Computed values

compound  space group  case  functional  remark  result
bare Cu(111)  -  C atom (bonded to 3 H and N; one of 4 alike) of intact adsorbed Hf(NEtMe)4, coverage 0.67 per nm²  r2SCAN ΔSCF on r2SCAN+rVV10 geometries  not checked against measurements  core-level C 1s binding-energy shift (relative to C bonded to 3 H and N in gaseous Hf(NEtMe)4, a mean over 4 such atoms, after adding the adsorbate-free surface's work function) -0.62 eV; initial-state part of the C 1s shift (relative to C bonded to 3 H and N in gaseous Hf(NEtMe)4, a mean over 4 such atoms, after adding the adsorbate-free surface's work function) 1.45 eV; final-state (screening) part of the C 1s shift (relative to C bonded to 3 H and N in gaseous Hf(NEtMe)4, a mean over 4 such atoms, after adding the adsorbate-free surface's work function) -2.07 eV
(0001) surface of AlN with three fluorine atoms for every four outermost aluminum atoms  -  C atom (bonded to 2 H, C and Zn, and to Al of the surface; C-C 1.57 Å, C-Zn 1.96 Å, C-surface Al 2.20 Å) of intact adsorbed ZnEt2, surface concentration Γ = 1.00 nm⁻²  HSE06 ΔSCF on r2SCAN+rVV10 geometries  not checked against measurements; the slab has an unscreened polarization field; at best metastable, as a reacted form is lower; a bond of the surface opens  core-level C 1s binding-energy shift (relative to C bonded to 2 H, C and Zn in gaseous ZnEt2) 0.86 eV
bare Ge(100) p(2×2) surface with tilted dimers  -  C atom (in C4H10AlO; bonded to 3 H and C; one of 2 alike) of the adsorbed product of the step AlMe2(OiPr) → AlMe(OiPr)* + Me*, surface concentration Γ = 0.78 nm⁻²  HSE06 ΔSCF on r2SCAN+rVV10 geometries  not checked against measurements; the product may have lower forms  core-level C 1s binding-energy shift (relative to C bonded to 3 H and C in gaseous AlMe2(OiPr)) -0.38 eV
BN  F-43m  C on B's site next to C on N's site, charge 0, atom: C with 1 C at 1.50 Å and 3 N at 1.53 Å, part of the defect  PBEsol ΔSCF on r2SCAN geometries  such values missed their lab check  core-level C 1s binding-energy shift (relative to C on N's site at charge -1) 7.40 eV
hydroxyl-terminated MgO(111) with 13.1 bridging OH groups per square nanometer  -  C atom (in C6H6N; bonded to H and 2 C; one of 5 alike) of the adsorbed product of the step OH* + aniline → NHPh* + H2O, surface concentration Γ = 1.09 nm⁻²  r2SCAN ΔSCF on r2SCAN+rVV10 geometries  not checked against measurements; the product may have lower forms  core-level C 1s binding-energy shift (relative to C bonded to H and 2 C in gaseous aniline, C-C 1.39 to 1.40 Å) -2.81 eV; initial-state part of the C 1s shift (relative to C bonded to H and 2 C in gaseous aniline, C-C 1.39 to 1.40 Å) -1.67 eV; final-state (screening) part of the C 1s shift (relative to C bonded to H and 2 C in gaseous aniline, C-C 1.39 to 1.40 Å) -1.14 eV
clean (110) surface of molybdenum  -  C atom (bonded to 2 H, N and C, and to Mo of the surface) of intact adsorbed Hf(NEt2)4, surface concentration Γ = 0.65 nm⁻²  r2SCAN ΔSCF on r2SCAN+rVV10 geometries  not checked against measurements  core-level C 1s binding-energy shift (relative to C bonded to 2 H, N and C in gaseous Hf(NEt2)4, a mean over 8 such atoms, after adding the adsorbate-free surface's work function) -0.51 eV; initial-state part of the C 1s shift (relative to C bonded to 2 H, N and C in gaseous Hf(NEt2)4, a mean over 8 such atoms, after adding the adsorbate-free surface's work function) 2.04 eV; final-state (screening) part of the C 1s shift (relative to C bonded to 2 H, N and C in gaseous Hf(NEt2)4, a mean over 8 such atoms, after adding the adsorbate-free surface's work function) -2.55 eV
SiO2(101) (α-cristobalite, single SiOH: 4.9 nm⁻²)  -  C atom (in CHNiO2; bonded to H, 2 O and Ni) of the adsorbed product of the step O-Ni(C5H5)* + HCOOH → O-Ni(O2CH)* + CpH (earlier: NiCp2 binds at O-H and loses Cp as CpH), surface concentration Γ = 0.61 nm⁻²  r2SCAN ΔSCF on r2SCAN+rVV10 geometries  not checked against measurements; the product may have lower forms; less sure, as electrons probably drifted into a level that the hole pulls down  core-level C 1s binding-energy shift (relative to C bonded to H and 2 O in gaseous HCOOH) -1.24 eV; final-state (screening) part of the C 1s shift (relative to C bonded to H and 2 O in gaseous HCOOH) -1.53 eV
clean (110) surface of tungsten  -  C atom (bonded to H and 2 C, and to 2 W of the surface) of intact adsorbed Ru(EtCp)2, surface concentration Γ = 0.88 nm⁻²  r2SCAN ΔSCF on r2SCAN+rVV10 geometries  not checked against measurements; partly dissociated, with a bond stretched by over 18%  core-level C 1s binding-energy shift (relative to C bonded to H, 2 C and Ru in gaseous Ru(EtCp)2, 1.43, 1.43 and 2.18 Å from its heavy neighbours, after adding the adsorbate-free surface's work function) -0.52 eV; initial-state part of the C 1s shift (relative to C bonded to H, 2 C and Ru in gaseous Ru(EtCp)2, 1.43, 1.43 and 2.18 Å from its heavy neighbours, after adding the adsorbate-free surface's work function) 1.98 eV